1. ordered W0.5Mo0.5 (R3), ε_biax = -3.6% in the (10-10) plane: DFT (r2SCAN) volume 15.5 Å³/atom
2. In3PSb2 (I-4m2): DFT-LDA volume 30.5 Å³/atom
3. CdSnSb2 (P3m1), uniaxial strain ∥ [0001]: +1%: vdW-DF-C09 volume 35.2 Å³/atom
4. ZnCr2O2Se2 (Cm), magnetic moments reversed on every other (010) plane: PBE0 net spin moment 0.00 μB per atom
5. γ-trisilicon tetranitride (Fd-3m), under 4 GPa pressure: revPBE electron band mass 0.38 m_0; vs measured: Si3N4 (amorphous): electron mass 0.5 m_e (film, approximate value)
6. ordered Cd0.5Hg0.5S (P-4m2): DFT (r2SCAN) Hill-averaged shear modulus G_H 15.76 GPa, Hill Young's modulus E_H 43.44 GPa, single-crystal elastic constant C11 87.04 GPa, single-crystal elastic constant C12 38.25 GPa, single-crystal elastic constant C13 53.74 GPa
7. Pt3Zn3Sn2 (Pm): DFT (PBEsol) shortest bond length from Pt to its first coordination sphere 2.550 Å, longest center-to-vertex distance in the Pt coordination polyhedron 3.227 Å
8. L11 NiCu (R-3m): EAM (force field) volume 11.3 Å³/atom
9. W2Mo2Te5SSe2 (Cm), -2.4% biaxial strain in the (100) plane: rVV10 theoretical minimum direct energy gap 0.817 eV
10. δ-Pd2Al3 (P-3m1), ε_biax = +1.5% in the (11-20) plane: PET-OMat-S (machine-learned potential) volume 16.5 Å³/atom
11. gamma′-Fe3PdN, using the Fe3NiN cell parameters: revTPSS DOS within ~0.2 eV of E_F 0.736 states/eV per atom, spin polarisation of the electronic states near the Fermi level -58.60 %, largest local magnetic moment (spin contribution) 2.490 Bohr magnetons
12. Cs6Mn2O5 (P42/mnm): DFT (r2SCAN) largest local magnetic moment (spin contribution) 4.250 Bohr magnetons
13. ordered WSe1.5S0.5, 2D slab, -2% equibiaxial in-plane strain: HSE06@PBE IP 5.31 eV
14. BaSc2TiO6 (R32): DFT (r2SCAN) (remark: doubtful) directional harmonic mean hole mass ⟨1/m_h*⟩⁻¹ 1.653 m_0
15. zinc-blende indium mononitride, under uniaxial strain of +3% in the [110] direction, other dimensions fixed: GFN1-xTB (tight binding) lowest zone-centre optic mode frequency (negative when imaginary) 406.9 cm-1
16. YPdZnAl (F-43m): DFT (r2SCAN) DOS within ~0.2 eV of E_F 0.384 states/eV per atom, mean Fermi velocity ⟨v_F⟩ 6.331 10⁵ m/s